Computed values

B1 barium telluride was studied in HSE06@PBE, where its calculated E_gap equals 2.27 eV.